Relaxed structures from a DFT study of Hf on Mo's site beside O on S's site in free-standing monolayer 2H-MoS2

They can include metastable forms and reference structures, such as a clean host or a free molecule. Learned potentials proposed many of the starting structures, and made any amorphous part.

A slab (HfMo35OS71, net moment 2 μB), relaxed in HSE06:
108
Lattice="18.902 0 0 -9.451 16.3696 0 0 0 19" pbc="T T F"
S 0.006 1.929 7.827
S 3.146 1.82 8.035
S 15.739 1.836 8.018
S -1.604 4.582 7.996
S 1.595 4.611 7.984
S 4.736 4.555 8.044
S 14.163 4.558 8.049
S -3.159 7.288 8.044
S -0.004 7.309 8.023
S 3.157 7.291 8.045
S 1.574 10.014 8.05
S -7.793 15.41 8.044
S -4.671 15.442 8.041
S 7.801 15.398 8.022
S 4.693 15.46 8.049
S 6.304 1.826 8.059
S 9.452 1.826 8.066
S 12.595 1.827 8.058
S 7.879 4.55 8.067
S 11.022 4.552 8.067
S 6.304 7.278 8.064
S 9.451 7.276 8.073
S 12.596 7.278 8.066
S -4.72 9.996 8.063
S -1.575 10.012 8.051
S 4.719 9.998 8.061
S 7.876 9.998 8.07
S 11.025 10 8.074
S -6.266 12.699 8.056
S -3.135 12.725 8.061
S 0.001 12.735 8.057
S 3.137 12.73 8.057
S 6.265 12.7 8.056
S 9.454 12.736 8.085
S -1.56 15.462 8.06
S 1.566 15.463 8.057
Mo -1.544 2.751 9.498
Mo 1.512 2.804 9.49
Mo -0.003 5.474 9.546
Mo 6.318 0.002 9.605
Mo 9.454 0.004 9.611
Mo 12.586 0.003 9.603
Mo 15.718 0.021 9.579
Hf -0.022 0.108 9.597
Mo 4.708 2.739 9.589
Mo 7.873 2.732 9.613
Mo 11.028 2.735 9.613
Mo 14.188 2.739 9.591
Mo -3.15 5.467 9.583
Mo 3.15 5.464 9.58
Mo 6.296 5.458 9.609
Mo 9.45 5.458 9.619
Mo 12.6 5.459 9.611
Mo -4.721 8.181 9.61
Mo -1.576 8.189 9.59
Mo 1.571 8.191 9.589
Mo 4.721 8.182 9.607
Mo 7.873 8.183 9.619
Mo 11.028 8.183 9.62
Mo -6.287 10.899 9.618
Mo -3.143 10.908 9.609
Mo 0 10.915 9.603
Mo 3.142 10.912 9.607
Mo 6.289 10.898 9.615
Mo 9.448 10.91 9.621
Mo -7.812 13.592 9.615
Mo -4.704 13.633 9.609
Mo -1.566 13.642 9.609
Mo 1.57 13.644 9.608
Mo 4.707 13.636 9.605
Mo 7.812 13.607 9.608
Mo -6.221 16.344 9.588
O 0.024 1.932 10.559
S 3.067 1.831 11.083
S 6.281 1.829 11.149
S 12.618 1.826 11.149
S 15.82 1.846 11.105
S -1.551 4.524 11.096
S 1.543 4.545 11.101
S 4.707 4.547 11.143
S 14.192 4.55 11.143
S -3.138 7.268 11.146
S -0.003 7.266 11.125
S 3.137 7.27 11.142
S 9.45 12.746 11.146
S 4.711 15.474 11.142
S 9.452 1.824 11.16
S 7.869 4.548 11.162
S 11.03 4.549 11.164
S 6.292 7.272 11.161
S 9.45 7.274 11.168
S 12.608 7.272 11.163
S -4.711 9.991 11.163
S -1.569 9.996 11.151
S 1.569 9.998 11.15
S 4.711 9.994 11.159
S 7.87 10 11.168
S 11.028 10.001 11.167
S -6.261 12.706 11.173
S -3.134 12.726 11.159
S 0.003 12.729 11.157
S 3.139 12.731 11.157
S 6.261 12.71 11.164
S -7.795 15.442 11.164
S 7.799 15.429 11.168
S -4.684 15.456 11.16
S -1.565 15.462 11.159
S 1.573 15.463 11.159

A slab (HfMo35OS71), relaxed in HSE06:
108
Lattice="18.902 0 0 -9.451 16.3696 0 0 0 19" pbc="T T F"
S 0.001 1.94 7.829
S 3.147 1.825 8.036
S 15.742 1.832 8.025
S -1.605 4.59 8
S 1.598 4.607 7.995
S 4.738 4.555 8.049
S -3.158 7.289 8.047
S -0.003 7.31 8.026
S 3.158 7.292 8.047
S 7.786 15.399 8.037
S 6.305 1.827 8.063
S 9.451 1.827 8.069
S 12.595 1.828 8.062
S 7.88 4.552 8.07
S 11.022 4.553 8.069
S 14.163 4.558 8.052
S 6.306 7.278 8.068
S 9.451 7.277 8.075
S 12.596 7.279 8.069
S -4.718 9.995 8.066
S -1.574 10.012 8.054
S 1.574 10.013 8.053
S 4.718 9.996 8.063
S 7.878 10.001 8.075
S 11.025 10.001 8.076
S -6.262 12.696 8.067
S -3.131 12.723 8.062
S 0.001 12.733 8.06
S 3.134 12.727 8.059
S 6.261 12.697 8.064
S 9.45 12.74 8.086
S -7.783 15.406 8.057
S -4.666 15.444 8.053
S -1.558 15.461 8.062
S 1.562 15.462 8.059
S 4.68 15.455 8.051
Mo -1.536 2.76 9.499
Mo 1.519 2.791 9.498
Mo -0.003 5.478 9.55
Mo 6.325 0.004 9.609
Mo 9.453 0.004 9.614
Mo 12.58 0.003 9.606
Mo 15.702 0.01 9.584
Hf -0.021 0.108 9.599
Mo 4.707 2.737 9.595
Mo 7.873 2.734 9.616
Mo 11.028 2.736 9.616
Mo 14.19 2.739 9.594
Mo -3.152 5.469 9.587
Mo 3.154 5.468 9.585
Mo 6.299 5.459 9.612
Mo 9.451 5.459 9.621
Mo 12.6 5.46 9.613
Mo -4.72 8.181 9.613
Mo -1.575 8.189 9.594
Mo 1.572 8.19 9.593
Mo 4.721 8.182 9.611
Mo 7.875 8.184 9.622
Mo 11.027 8.185 9.623
Mo -6.285 10.894 9.621
Mo -3.141 10.908 9.612
Mo 0.001 10.914 9.606
Mo 3.142 10.91 9.61
Mo 6.286 10.895 9.618
Mo 9.451 10.915 9.624
Mo -7.815 13.604 9.618
Mo -4.695 13.63 9.613
Mo -1.565 13.64 9.612
Mo 1.568 13.642 9.611
Mo 4.7 13.634 9.608
Mo 7.814 13.605 9.613
Mo -6.231 16.351 9.592
O 0.018 1.933 10.548
S 3.069 1.836 11.095
S 15.823 1.843 11.104
S -1.551 4.529 11.098
S 1.547 4.546 11.099
S 4.709 4.548 11.147
S 14.191 4.55 11.146
S -0.002 7.267 11.129
S 3.138 7.271 11.147
S 4.696 15.469 11.147
S 6.283 1.829 11.153
S 9.452 1.825 11.163
S 12.618 1.828 11.152
S 7.871 4.55 11.166
S 11.03 4.55 11.167
S -3.138 7.269 11.15
S 6.294 7.273 11.164
S 9.45 7.275 11.171
S 12.607 7.273 11.166
S -4.709 9.99 11.166
S -1.568 9.996 11.154
S 1.569 9.997 11.153
S 4.709 9.992 11.164
S 7.872 10.002 11.17
S 11.028 10.002 11.171
S -6.258 12.703 11.169
S -3.129 12.724 11.164
S 0.002 12.728 11.16
S 3.135 12.728 11.161
S 6.257 12.705 11.164
S 9.446 12.749 11.152
S -7.784 15.437 11.152
S 7.783 15.429 11.157
S -4.679 15.457 11.157
S -1.562 15.462 11.163
S 1.569 15.462 11.162

A slab (HfMo35OS71, charge +2), relaxed in HSE06:
108
Lattice="18.902 0 0 -9.451 16.3696 0 0 0 19" pbc="T T F"
S 0.012 1.939 7.83
S 3.139 1.808 8.027
S 12.59 1.827 8.048
S 15.737 1.839 8.014
S -1.613 4.589 7.986
S 1.598 4.628 7.968
S 4.743 4.555 8.031
S 14.159 4.558 8.037
S -3.165 7.294 8.028
S -0.003 7.316 8.006
S 3.16 7.293 8.031
S 6.306 7.281 8.049
S -1.577 10.012 8.037
S 1.573 10.019 8.034
S 0.004 12.736 8.044
S 3.132 12.728 8.045
S -4.653 15.438 8.037
S -1.557 15.462 8.05
S 1.561 15.466 8.046
S 4.684 15.462 8.049
S 6.303 1.832 8.051
S 9.455 1.83 8.054
S 7.879 4.55 8.056
S 11.018 4.556 8.053
S 9.452 7.277 8.061
S 12.591 7.275 8.052
S -4.719 9.993 8.051
S 4.722 9.999 8.05
S 7.878 9.998 8.06
S 11.017 10.002 8.066
S -6.257 12.687 8.053
S -3.132 12.725 8.051
S 6.257 12.697 8.055
S 9.464 12.75 8.082
S -7.779 15.408 8.077
S 7.794 15.398 8.052
Mo -1.542 2.758 9.491
Mo 1.515 2.832 9.476
Mo -0.007 5.48 9.531
Mo 6.324 0.01 9.599
Mo 9.451 0.009 9.603
Mo 12.576 0.007 9.597
Mo 15.714 0.017 9.584
Hf -0.019 0.122 9.634
Mo 4.694 2.734 9.581
Mo 7.878 2.731 9.604
Mo 11.028 2.742 9.604
Mo 14.183 2.738 9.585
Mo -3.156 5.476 9.57
Mo 3.158 5.461 9.566
Mo 6.297 5.464 9.598
Mo 9.447 5.46 9.609
Mo 12.597 5.459 9.6
Mo -1.577 8.188 9.576
Mo 1.572 8.198 9.576
Mo 4.722 8.182 9.596
Mo 7.873 8.182 9.61
Mo 11.028 8.183 9.611
Mo 14.175 8.18 9.598
Mo -6.288 10.89 9.611
Mo -3.141 10.907 9.599
Mo -0.002 10.915 9.591
Mo 3.141 10.91 9.597
Mo 6.295 10.894 9.608
Mo 9.443 10.92 9.617
Mo -7.792 13.587 9.619
Mo -4.701 13.63 9.605
Mo -1.561 13.64 9.6
Mo 1.57 13.646 9.599
Mo 4.695 13.633 9.601
Mo 7.799 13.605 9.611
Mo -6.196 16.331 9.593
O 0.037 1.952 10.539
S 3.059 1.826 11.079
S 6.281 1.838 11.141
S 12.61 1.829 11.145
S 15.815 1.858 11.103
S -1.557 4.536 11.081
S 1.543 4.563 11.086
S 4.71 4.551 11.134
S 14.19 4.555 11.134
S -3.141 7.273 11.137
S -0.001 7.272 11.113
S 3.137 7.271 11.129
S -1.568 9.993 11.141
S 1.567 9.999 11.141
S 0.005 12.728 11.15
S 9.459 12.75 11.149
S 4.691 15.473 11.138
S 9.455 1.829 11.155
S 7.869 4.549 11.153
S 11.026 4.554 11.158
S 6.291 7.274 11.155
S 9.451 7.274 11.161
S 12.604 7.269 11.156
S -4.707 9.985 11.155
S 4.711 9.991 11.151
S 7.87 9.995 11.165
S 11.022 9.998 11.161
S -6.245 12.686 11.17
S -3.127 12.722 11.153
S 3.129 12.725 11.153
S 6.246 12.699 11.16
S -7.764 15.426 11.155
S -4.656 15.448 11.161
S 7.775 15.415 11.156
S -1.559 15.462 11.152
S 1.565 15.465 11.154

A slab (HfMo35OS71, charge -1, net moment 1 μB), relaxed in r2SCAN+rVV10:
108
Lattice="19.0338 0 0 -9.5169 16.4837 0 0 0 19" pbc="T T F"
S 0 1.931 7.81
S 3.176 1.842 8.018
S 15.857 1.842 8.019
S -1.608 4.618 7.994
S 1.608 4.619 7.993
S -3.178 7.338 8.05
S 3.178 7.34 8.049
S 0 7.357 8.026
S -7.854 15.514 8.02
S 7.853 15.515 8.021
S -4.716 15.557 8.046
S 4.717 15.558 8.049
S 6.349 1.836 8.061
S 9.518 1.837 8.074
S 12.686 1.837 8.064
S 4.768 4.587 8.051
S 7.934 4.582 8.074
S 11.1 4.582 8.075
S 14.265 4.587 8.052
S 6.348 7.329 8.073
S 9.517 7.327 8.081
S 12.686 7.329 8.074
S -4.751 10.066 8.069
S -1.585 10.082 8.058
S 1.585 10.082 8.058
S 4.752 10.067 8.069
S 7.931 10.072 8.079
S 11.103 10.072 8.079
S -6.313 12.792 8.063
S -3.157 12.815 8.064
S 0 12.821 8.065
S 3.158 12.815 8.065
S 6.314 12.792 8.065
S 9.517 12.825 8.08
S -1.573 15.567 8.065
S 1.574 15.567 8.066
Mo -1.536 2.774 9.496
Mo 1.535 2.774 9.496
Mo 3.212 0.001 9.581
Mo 6.36 0 9.615
Mo 9.517 0.001 9.626
Mo 12.674 0 9.616
Mo 15.822 0.002 9.583
Hf 0 0.105 9.571
Mo 4.74 2.753 9.598
Mo 7.927 2.751 9.626
Mo 11.107 2.751 9.627
Mo 14.294 2.754 9.599
Mo -3.168 5.501 9.592
Mo 0 5.508 9.553
Mo 3.168 5.502 9.591
Mo 6.341 5.496 9.623
Mo 9.517 5.495 9.634
Mo 12.692 5.496 9.624
Mo -4.751 8.239 9.623
Mo -1.583 8.245 9.603
Mo 1.584 8.245 9.602
Mo 4.751 8.239 9.622
Mo 7.929 8.242 9.635
Mo 11.105 8.242 9.635
Mo -6.329 10.976 9.629
Mo -3.164 10.986 9.622
Mo 0 10.989 9.618
Mo 3.164 10.986 9.623
Mo 6.33 10.976 9.629
Mo 9.517 10.994 9.632
Mo -7.886 13.71 9.614
Mo -4.737 13.73 9.617
Mo -1.579 13.735 9.623
Mo 1.579 13.735 9.624
Mo 4.737 13.73 9.618
Mo 7.887 13.711 9.615
O -0.002 1.927 10.556
S 3.088 1.848 11.108
S 15.946 1.849 11.111
S -1.555 4.551 11.109
S 1.555 4.552 11.109
S 0 7.31 11.144
S 6.321 1.836 11.167
S 9.517 1.835 11.181
S 12.713 1.837 11.168
S 4.736 4.575 11.159
S 7.923 4.578 11.184
S 11.11 4.579 11.185
S 14.297 4.576 11.16
S -3.156 7.315 11.164
S 3.157 7.315 11.164
S 6.335 7.323 11.182
S 9.517 7.326 11.19
S 12.698 7.323 11.183
S -4.743 10.064 11.182
S -1.58 10.064 11.172
S 1.58 10.064 11.172
S 4.744 10.064 11.183
S 7.927 10.076 11.187
S 11.107 10.077 11.187
S -6.315 12.807 11.178
S -3.161 12.818 11.179
S 0 12.816 11.179
S 3.161 12.817 11.18
S 6.316 12.806 11.179
S 9.517 12.843 11.165
S -7.868 15.561 11.16
S -4.742 15.576 11.162
S -1.583 15.569 11.179
S 1.582 15.569 11.179
S 4.742 15.577 11.163
S 7.869 15.561 11.162

A slab (HfMo35OS71, charge -1, net moment 1 μB), relaxed in HSE06:
108
Lattice="18.902 0 0 -9.451 16.3696 0 0 0 19" pbc="T T F"
S 0 1.924 7.824
S 3.155 1.832 8.03
S 15.747 1.832 8.031
S -1.597 4.586 8.005
S 1.597 4.586 8.004
S 0 7.305 8.035
S -7.793 15.401 8.031
S 7.792 15.402 8.031
S 6.305 1.825 8.068
S 9.451 1.825 8.078
S 12.597 1.825 8.069
S 4.736 4.556 8.058
S 7.879 4.551 8.078
S 11.023 4.551 8.078
S 14.166 4.556 8.058
S -3.155 7.288 8.055
S 3.155 7.288 8.055
S 6.304 7.279 8.076
S 9.451 7.277 8.083
S 12.598 7.279 8.076
S -4.717 9.997 8.072
S -1.574 10.012 8.062
S 1.573 10.012 8.062
S 4.717 9.997 8.072
S 7.876 10.003 8.081
S 11.026 10.003 8.081
S -6.264 12.701 8.067
S -3.134 12.727 8.068
S 0 12.733 8.068
S 3.134 12.728 8.068
S 6.264 12.702 8.068
S 9.451 12.74 8.089
S -4.685 15.453 8.055
S -1.563 15.46 8.069
S 1.563 15.46 8.069
S 4.685 15.453 8.056
Mo -1.532 2.759 9.504
Mo 1.532 2.759 9.503
Mo 3.192 0.007 9.585
Mo 6.317 0 9.613
Mo 9.451 0.002 9.622
Mo 12.585 0 9.613
Mo 15.71 0.007 9.586
Hf 0 0.116 9.583
Mo 4.71 2.737 9.599
Mo 7.872 2.733 9.623
Mo 11.029 2.733 9.623
Mo 14.192 2.737 9.599
Mo -3.147 5.466 9.592
Mo 0 5.471 9.557
Mo 3.147 5.466 9.592
Mo 6.299 5.459 9.619
Mo 9.451 5.458 9.629
Mo 12.603 5.459 9.62
Mo -4.719 8.182 9.618
Mo -1.573 8.189 9.601
Mo 1.573 8.189 9.601
Mo 4.719 8.182 9.618
Mo 7.874 8.186 9.629
Mo 11.028 8.186 9.629
Mo -6.285 10.898 9.624
Mo -3.141 10.911 9.618
Mo 0 10.914 9.614
Mo 3.141 10.911 9.618
Mo 6.285 10.899 9.624
Mo 9.451 10.916 9.627
Mo -7.819 13.61 9.614
Mo -4.702 13.635 9.615
Mo -1.568 13.641 9.619
Mo 1.568 13.641 9.619
Mo 4.702 13.635 9.615
Mo 7.819 13.61 9.615
O 0 1.926 10.566
S 3.074 1.841 11.105
S 15.828 1.841 11.105
S -1.547 4.525 11.105
S 1.547 4.525 11.105
S 0 7.262 11.135
S 6.28 1.825 11.157
S 9.451 1.823 11.169
S 12.621 1.825 11.158
S 4.707 4.547 11.151
S 7.87 4.548 11.172
S 11.032 4.548 11.172
S 14.195 4.547 11.151
S -3.136 7.267 11.155
S 3.136 7.267 11.154
S 6.293 7.274 11.17
S 9.451 7.276 11.176
S 12.609 7.274 11.17
S -4.71 9.994 11.17
S -1.569 9.996 11.161
S 1.569 9.996 11.161
S 4.71 9.994 11.17
S 7.872 10.006 11.174
S 11.03 10.006 11.174
S -6.264 12.712 11.17
S -3.137 12.729 11.168
S 0 12.729 11.167
S 3.137 12.729 11.168
S 6.264 12.712 11.17
S 9.451 12.753 11.151
S -7.802 15.438 11.161
S 7.802 15.438 11.161
S -4.707 15.469 11.153
S -1.571 15.461 11.168
S 1.57 15.461 11.168
S 4.707 15.47 11.153

A slab (HfMo35OS71, charge -2), relaxed in r2SCAN+rVV10:
108
Lattice="19.0338 0 0 -9.5169 16.4837 0 0 0 19" pbc="T T F"
S 0 1.917 7.811
S 3.172 1.843 8.02
S 15.862 1.843 8.021
S -1.603 4.61 8
S 1.603 4.611 8
S 0 7.352 8.034
S -7.867 15.518 7.994
S 7.867 15.518 7.994
S -4.729 15.557 8.043
S 4.729 15.557 8.044
S 6.344 1.834 8.062
S 9.517 1.834 8.073
S 12.69 1.834 8.062
S 4.763 4.587 8.054
S 7.932 4.581 8.076
S 11.102 4.581 8.076
S 14.27 4.587 8.055
S -3.175 7.337 8.055
S 3.175 7.337 8.055
S 6.345 7.329 8.075
S 9.517 7.328 8.082
S 12.689 7.329 8.075
S -4.751 10.07 8.07
S -1.585 10.08 8.061
S 1.585 10.08 8.061
S 4.752 10.07 8.07
S 7.928 10.072 8.079
S 11.106 10.072 8.079
S -6.327 12.8 8.061
S -3.162 12.815 8.064
S 0 12.819 8.065
S 3.162 12.815 8.064
S 6.327 12.8 8.061
S 9.517 12.815 8.071
S -1.577 15.564 8.064
S 1.578 15.565 8.064
Mo -1.53 2.764 9.503
Mo 1.531 2.765 9.502
Mo 3.202 0.003 9.577
Mo 15.832 0.003 9.577
Hf 0 0.086 9.551
Mo 7.925 2.747 9.626
Mo 11.109 2.747 9.626
Mo 4.738 2.753 9.599
Mo 14.295 2.753 9.599
Mo -3.163 5.5 9.598
Mo 0 5.504 9.563
Mo 3.163 5.5 9.597
Mo 6.339 5.495 9.625
Mo 9.517 5.494 9.634
Mo 12.695 5.495 9.625
Mo -4.75 8.241 9.625
Mo -1.583 8.245 9.608
Mo 1.583 8.245 9.608
Mo 4.75 8.241 9.625
Mo 7.927 8.242 9.635
Mo 11.106 8.242 9.634
Mo -6.329 10.983 9.628
Mo -3.164 10.987 9.623
Mo 0 10.989 9.62
Mo 3.164 10.987 9.623
Mo 6.329 10.983 9.628
Mo 9.517 10.99 9.629
Mo -7.91 13.711 9.609
Mo -4.746 13.732 9.615
Mo -1.581 13.734 9.622
Mo 1.581 13.734 9.622
Mo 4.746 13.732 9.615
Mo 7.91 13.711 9.609
Mo -3.165 16.479 9.613
Mo 0 16.482 9.624
Mo 3.165 16.479 9.613
O 0 1.918 10.575
S 3.087 1.843 11.108
S 15.946 1.843 11.108
S -1.553 4.543 11.12
S 1.553 4.543 11.119
S 0 7.309 11.15
S 6.318 1.832 11.166
S 9.517 1.83 11.179
S 12.716 1.832 11.166
S 4.734 4.573 11.162
S 7.923 4.576 11.183
S 11.111 4.576 11.183
S 14.299 4.573 11.162
S -3.156 7.315 11.168
S 3.156 7.315 11.168
S 6.335 7.324 11.183
S 9.517 7.327 11.189
S 12.699 7.324 11.183
S -4.746 10.069 11.183
S -1.581 10.067 11.175
S 1.581 10.066 11.175
S 4.746 10.069 11.183
S 7.926 10.079 11.185
S 11.108 10.079 11.185
S -6.332 12.82 11.177
S -3.167 12.821 11.177
S 0 12.818 11.179
S 3.167 12.821 11.177
S 6.332 12.82 11.177
S 9.517 12.837 11.165
S -7.891 15.574 11.173
S -4.758 15.577 11.159
S -1.587 15.567 11.176
S 1.587 15.567 11.176
S 4.758 15.577 11.159
S 7.891 15.574 11.173

A slab (HfMo35OS71, charge -2), relaxed in HSE06:
108
Lattice="18.902 0 0 -9.451 16.3696 0 0 0 19" pbc="T T F"
S 0 1.913 7.823
S 3.151 1.83 8.031
S 15.752 1.831 8.031
S -1.593 4.58 8.009
S 1.593 4.58 8.008
S 0 7.302 8.041
S -7.805 15.406 8
S 7.805 15.406 8
S 6.301 1.822 8.067
S 9.451 1.822 8.078
S 12.601 1.822 8.068
S 11.025 4.55 8.08
S 4.731 4.557 8.06
S 7.877 4.55 8.08
S 14.171 4.557 8.06
S -3.153 7.287 8.06
S 3.153 7.287 8.06
S 6.301 7.279 8.079
S 9.451 7.277 8.086
S 12.601 7.279 8.079
S -4.718 10 8.074
S -1.574 10.011 8.066
S 1.574 10.011 8.066
S 4.718 10 8.074
S 7.873 10.002 8.083
S 11.029 10.002 8.083
S -6.282 12.711 8.067
S -3.14 12.727 8.069
S 0 12.731 8.069
S 3.14 12.727 8.069
S 6.282 12.711 8.067
S 9.451 12.725 8.079
S -4.695 15.45 8.05
S -1.566 15.457 8.068
S 1.566 15.457 8.068
S 4.695 15.45 8.051
Mo -1.525 2.75 9.506
Mo 1.525 2.75 9.506
Mo 3.185 0.004 9.578
Mo 9.451 -0.001 9.62
Mo 15.717 0.005 9.578
Hf 0 0.084 9.557
Mo 4.709 2.736 9.597
Mo 7.871 2.729 9.622
Mo 11.031 2.729 9.622
Mo 14.193 2.736 9.597
Mo -3.144 5.463 9.596
Mo 0 5.468 9.563
Mo 3.144 5.463 9.595
Mo 6.296 5.458 9.621
Mo 9.451 5.457 9.629
Mo 12.606 5.458 9.621
Mo -4.717 8.184 9.621
Mo -1.572 8.189 9.605
Mo 1.572 8.189 9.605
Mo 4.717 8.184 9.621
Mo 7.873 8.184 9.63
Mo 11.029 8.184 9.63
Mo -6.285 10.906 9.625
Mo -3.142 10.911 9.62
Mo 0 10.913 9.616
Mo 3.143 10.911 9.62
Mo 6.285 10.906 9.625
Mo 9.451 10.911 9.626
Mo -7.853 13.61 9.609
Mo -4.711 13.637 9.612
Mo -1.57 13.639 9.618
Mo 1.57 13.639 9.618
Mo 4.712 13.637 9.613
Mo 7.853 13.61 9.609
Mo -3.141 16.366 9.61
Mo 3.141 16.366 9.61
O 0 1.915 10.573
S 3.072 1.832 11.099
S 15.83 1.832 11.099
S -1.545 4.517 11.112
S 1.545 4.517 11.112
S 0 7.26 11.14
S -4.722 15.469 11.149
S 4.721 15.469 11.149
S 6.277 1.82 11.154
S 9.451 1.819 11.167
S 12.625 1.82 11.155
S 4.704 4.543 11.152
S 7.868 4.545 11.171
S 11.033 4.545 11.171
S 14.198 4.544 11.152
S -3.135 7.266 11.157
S 3.135 7.266 11.157
S 6.291 7.273 11.172
S 9.451 7.276 11.177
S 12.611 7.273 11.172
S -4.712 9.999 11.172
S -1.57 9.998 11.163
S 1.57 9.998 11.163
S 4.713 9.999 11.172
S 7.87 10.007 11.173
S 11.032 10.007 11.173
S -6.286 12.728 11.166
S -3.145 12.732 11.166
S 0 12.729 11.167
S 3.145 12.732 11.166
S 6.286 12.728 11.166
S 9.451 12.745 11.154
S -7.824 15.456 11.172
S -1.575 15.46 11.165
S 1.575 15.46 11.165
S 7.825 15.457 11.172

A slab (HfMo35OS71, charge +2, net moment 2 μB), relaxed in HSE06:
108
Lattice="18.902 0 0 -9.451 16.3696 0 0 0 19" pbc="T T F"
S 0 1.933 7.831
S 3.15 1.824 8.026
S 6.306 1.828 8.05
S 12.594 1.828 8.05
S 15.751 1.824 8.026
S -1.604 4.611 7.968
S 1.603 4.611 7.968
S 4.743 4.555 8.034
S 14.158 4.555 8.034
S -3.165 7.292 8.029
S -0.001 7.316 8.006
S 3.163 7.293 8.029
S 6.307 7.275 8.05
S 12.594 7.275 8.05
S -1.575 10.016 8.034
S 1.574 10.016 8.034
S -3.134 12.727 8.05
S -0.001 12.738 8.045
S 3.133 12.727 8.05
S -4.668 15.45 8.041
S 4.667 15.45 8.041
S 1.558 15.465 8.05
S 9.45 1.829 8.055
S 7.882 4.55 8.056
S 11.019 4.55 8.056
S 9.45 7.275 8.062
S -4.722 9.996 8.052
S 4.721 9.997 8.052
S 7.882 9.997 8.063
S 11.019 9.997 8.063
S -6.258 12.692 8.054
S 6.257 12.693 8.054
S 9.45 12.752 8.087
S -7.791 15.405 8.067
S 7.79 15.405 8.067
S -1.56 15.465 8.05
Mo -1.533 2.815 9.483
Mo 1.532 2.815 9.483
Mo -0.001 5.477 9.529
Mo 6.323 0.007 9.601
Mo 9.45 0.009 9.605
Mo 12.578 0.007 9.6
Hf -0.001 0.125 9.646
Mo 4.71 2.738 9.584
Mo 7.874 2.734 9.606
Mo 11.026 2.734 9.606
Mo 14.191 2.738 9.584
Mo -3.154 5.466 9.568
Mo 3.153 5.466 9.567
Mo 6.301 5.46 9.599
Mo 9.45 5.458 9.61
Mo 12.6 5.46 9.599
Mo -1.578 8.193 9.574
Mo 1.576 8.193 9.574
Mo 4.726 8.18 9.596
Mo 7.87 8.18 9.611
Mo 11.031 8.18 9.611
Mo 14.175 8.18 9.596
Mo -3.14 10.908 9.598
Mo -0.001 10.916 9.591
Mo 3.139 10.908 9.598
Mo 6.294 10.892 9.61
Mo 9.45 10.919 9.618
Mo 12.607 10.892 9.609
Mo -7.792 13.589 9.619
Mo -4.701 13.634 9.604
Mo -1.567 13.643 9.601
Mo 1.566 13.643 9.601
Mo 4.7 13.634 9.604
Mo 7.791 13.59 9.619
Mo -6.225 16.35 9.59
Mo 6.223 16.35 9.59
O -0.001 1.947 10.543
S 3.07 1.844 11.086
S 6.285 1.833 11.146
S 12.616 1.833 11.146
S 15.831 1.844 11.086
S -1.548 4.554 11.09
S 1.547 4.554 11.09
S 4.71 4.553 11.135
S 14.191 4.553 11.135
S -3.141 7.271 11.131
S -0.001 7.272 11.109
S 3.14 7.271 11.131
S -1.568 9.995 11.141
S 1.566 9.995 11.141
S -0.001 12.728 11.15
S 9.45 1.828 11.157
S 7.872 4.55 11.156
S 11.029 4.55 11.156
S 6.292 7.27 11.156
S 9.45 7.273 11.16
S 12.609 7.27 11.157
S -4.71 9.988 11.152
S 4.709 9.988 11.152
S 7.875 9.993 11.164
S 11.026 9.993 11.164
S -6.244 12.69 11.168
S -3.13 12.722 11.153
S 3.129 12.722 11.153
S 6.243 12.69 11.169
S 9.45 12.75 11.151
S -7.772 15.416 11.164
S 7.771 15.416 11.165
S -4.674 15.46 11.156
S -1.563 15.463 11.155
S 1.562 15.463 11.155
S 4.673 15.46 11.156
